Calculated properties

Task: estimate the LDA result for xanthoconite Ag3AsS3 (-2% uniaxial strain along [001]).
Answer: reciprocal of the direction-averaged inverse hole effective mass 0.823 m_e

Q: What does GGA-PBE give for VTiO4 (space group Cmmm) (+1.5% uniaxial strain along [001])?
A: The V/N is 10 A^3/atom.

Task: estimate the AM05 result for Sn6Cu5Au (space group P-3m1).
Answer: V/N 19 A^3/atom

Task: estimate the r2SCAN+rVV10 result for Bi5SbTe6 (space group P3m1) (remark: doubtful: it includes the strain energy of another functional's geometry).
Answer: E_f -0.2 eV/atom

Task: estimate the PET-OMAD-S (machine-learned potential) result for Rb (space group Im-3m) (+3% uniaxial strain along [001], other dimensions held).
Answer: strain-induced change in total energy 2.193 meV atom⁻¹ and uniaxial stress (+ tensile, − compressive) 0.340 GPa

Task: estimate the GGA-PBEsol result for ZnTiI6 (space group R-3).
Answer: E_f -0.8 eV/atom

Task: estimate the GGA-PBEsol result for In4PAs2Sb (space group Cm) (remark: doubtful).
Answer: modulus of rigidity (Hill average) 25.40 GPa, Hill-averaged Young's modulus 65.83 GPa, isotropic Poisson ratio (VRH) 0.296, empirical Vickers hardness estimate 3.836 GPa, vL (polycrystal) 4.008 km s⁻¹ and S-wave velocity of the polycrystalline material 2.159 km s⁻¹

In the lab, unstrained PbZrO3 (Pbam) shows an electronic permittivity of 4.8 and a refractive index of 2.16 (at 589 nm, least principal value).
Q: What does GGA-PBEsol give for PbZrO3 (space group P4mm) (on the lattice of PbTiO3)?
A: The min. optical phonon freq. at Γ (imag. as negative) is 66.48 1/cm, the one-third of the trace of the high-frequency dielectric tensor is 6.652, the direction-averaged n(0) is 2.579 and the double refraction (ne − no) is -0.092.

Q: What does SevenNet-l3i5 (machine-learned potential) give for Nb2PbBaO6 (space group P4/mmm)?
A: The V/N is 14 A^3/atom.

Q: What does PET-OMat-S (machine-learned potential) give for Pd3Ag2Au (space group Amm2)?
A: The modulus of rigidity (Hill average) is 41.27 GPa and the Hill-averaged Young's modulus is 112.1 GPa.

Task: estimate the GGA-PBE result for K2Ca2AsBi (space group P4mm).
Answer: V/N 38 A^3/atom

Q: What does HSE give for a two-dimensional (2D) nanosheet of ScBi2SbSe2Te4 (+1.5% biaxial strain in its plane) (remark: doubtful)?
A: The ionization potential (IP) is 5.9 eV.